DFT results

reaction Rh(acac)(cod)* → Rh(cyclo[CCH2CH2CHCHCH2CH2CH])(acac)* + H* on Rh(211) precovered with 1.1 acac per nm², 1.78 nm² cell, acac: acetylacetonate, cod: 1,5-cyclooctadiene
functional: harmonic transition-state theory on r²SCAN+rVV10//rev-vdW-DF2
remark: the same calculation in rev-vdW-DF2 missed its lab check on clean surfaces' barriers; the slab's lower magnetic state isn't used; may be too fast, as any rise to the separated fragments isn't counted
base-10 logarithm of the forward reaction rate constant in s⁻¹ at 200 °C: 10.8
base-10 logarithm of the forward reaction rate constant in s⁻¹ at 300 °C: 11.2
base-10 logarithm of the forward reaction rate constant in s⁻¹ at 400 °C: 11.5
log10 of the reactive sticking coefficient at 300 °C, neglecting site blocking by the layer: 0.0

elementary step HCOOH* → COOH* + H* on C2H5-covered Ru(0001) with 4.9 preadsorbed C2H5 per nm², slab area 1.02 × 10⁻¹⁴ cm² per cell
functional: harmonic transition-state theory on RPBE//rev-vdW-DF2
remark: the layer has a lower arrangement that the search missed; the search may have missed a lower arrangement of the layer; the barrier may be far too high, as the top wasn't joined to the reactant; no saddle, as the path falls straight to the products; the reactant is unbound in this method, so this means little
base-10 logarithm of the forward reaction rate constant in s⁻¹ at 200 °C: 7.6
base-10 logarithm of the forward reaction rate constant in s⁻¹ at 300 °C: 8.4
base-10 logarithm of the forward reaction rate constant in s⁻¹ at 400 °C: 9.1

scission of surface-bound SiF(CH3)3 into surface-bound SiF(CH3)2 and CH3 on Pt(111)
functional: harmonic transition-state theory on RPBE//rev-vdW-DF2
remark: the reactant is unbound in this method, so this means little
base-10 logarithm of the forward reaction rate constant in s⁻¹ at 200 °C: -3.9
base-10 logarithm of the forward reaction rate constant in s⁻¹ at 300 °C: -1.2
base-10 logarithm of the forward reaction rate constant in s⁻¹ at 400 °C: 0.7

reaction Ir(EtCp)(cod)* → Ir(EtCp)* + cod* on Ir(100), cod: 1,5-cyclooctadiene
functional: harmonic transition-state theory on r²SCAN+rVV10//rev-vdW-DF2
remark: the same calculation in rev-vdW-DF2 missed its lab check on barriers; only an estimate, as no saddle converged
base-10 logarithm of the forward reaction rate constant in s⁻¹ at 200 °C: -21.9
base-10 logarithm of the forward reaction rate constant in s⁻¹ at 300 °C: -15.5
base-10 logarithm of the forward reaction rate constant in s⁻¹ at 400 °C: -11.1
log10 of the reverse rate coefficient in s⁻¹ per surface site at 300 °C, for unit coverages of the reacting species: -49.3
log10 of the reaction probability per gas-surface collision at 300 °C: -14.3